Simulation summary

At the r2SCAN level, a freestanding 1.29 nm thick membrane with (100) surface orientation, made of nickel monoaluminide in Pm-3m, no. 221 (9 atomic layers thick, Al-terminated top and bottom, top side covered with 6.1 ordered Cl adatoms per nm²) shows a vertical distance of chlorine above the slab's uppermost atom of 1.97 angstrom and a shortest Cl–Al adsorbate–substrate distance of 2.42 angstrom.
At the r2SCAN level, a freestanding 1.09 nm thick membrane with (110) surface orientation, made of iridium in Fm-3m, no. 225 (8 atomic planes, ordered array of 9.5 Cl adatoms per nm² on the upper surface) (remark: magnetic here, unlike the bulk, perhaps spuriously) shows a vertical distance of chlorine above the slab's uppermost atom of 2.24 angstrom, a shortest Cl–Ir adsorbate–substrate distance of 2.24 angstrom and a shortest distance from adsorbed Cl to Cl of 2.72 Å.
At the r2SCAN level, a freestanding 0.72 nm thick membrane with (0001) surface orientation, made of tantalum nitride in P-6m2, no. 187 (5 atomic layers thick, Ta-terminated top and bottom, top side covered with 6.7 ordered Cl adatoms per nm²) shows a vertical distance of chlorine above the slab's uppermost atom of 1.80 angstrom, a shortest Cl–Ta adsorbate–substrate distance of 2.50 angstrom and a shortest distance from adsorbed Cl to Cl of 2.94 Å.
At the r2SCAN level, a freestanding 1.12 nm thick membrane with (110) surface orientation, made of molybdenum in Im-3m, no. 229 (5 atomic planes, ordered array of 7.1 Cl adatoms per nm² on the upper surface) shows a vertical distance of chlorine above the slab's uppermost atom of 1.87 angstrom and a shortest Cl–Mo adsorbate–substrate distance of 2.47 angstrom.
According to PBEsol, a freestanding 1.2 nm thick membrane with (110) surface orientation, made of cobalt aluminide in Pm-3m, no. 221 (6 atomic planes, ordered array of 8.9 Cl adatoms per nm² on the upper surface) has a vertical distance of chlorine above the slab's uppermost atom of 1.71 angstrom, a shortest Cl–Co adsorbate–substrate distance of 2.24 angstrom and a shortest Cl–Al adsorbate–substrate distance of 2.43 angstrom.